Simulation summary

According to ωB97M-V//r²SCAN+rVV10, tetrakis(dimethylamido)hafnium adsorbed on a full inhibitor layer of acetic acid (bound by AcOH + OH* → C2H3O2* + H2O; 3.4 per nm²) on a-SiO2 with a surface OH coverage of 4.1 per nm² (1.45 nm² cell) (remark: not checked against measurements; one patch of a glass that a learned potential made; the slab has a lower form) has a molecular adsorption energy (negative if bound) of -1.18 eV. At the rev-vdW-DF2//r²SCAN+rVV10 level, MoCl5 adsorbed on a full inhibitor layer of HCOOH (bound by HCOOH → CHO2* + ½ H2; 7.4 per nm²) on clean tungsten (110) surface (1.48 nm² cell) (remark: not checked against measurements) shows a molecular adsorption energy (negative if bound) of -1.68 eV. According to rev-vdW-DF2//r²SCAN+rVV10, tetrakis(dimethylamido)molybdenum adsorbed on a full inhibitor layer of aniline (bound by aniline + OH* → C6H6N* + H2O; 4.5 per nm²), less one molecule per cell, on a-Al2O3 with a surface OH coverage of 7.2 per nm² (1.11 nm² cell) (remark: not checked against measurements; one patch of a glass that a learned potential made; the slab has a lower form) has a molecular adsorption energy (negative if bound) of -0.61 eV. According to rev-vdW-DF2//r²SCAN+rVV10, RuO4 adsorbed on a full inhibitor layer of benzotriazole (bound by benzotriazole + NH2* → C6H4N3* + NH3; 3.4 per nm²), less one molecule per cell, on amorphous Si3N4 with 4.3 NH2 and 4.3 NH per nm² (1.16 nm² cell) (remark: not checked against measurements; one patch of a glass that a learned potential made; the slab has a lower form) has a molecular adsorption energy (negative if bound) of -0.57 eV.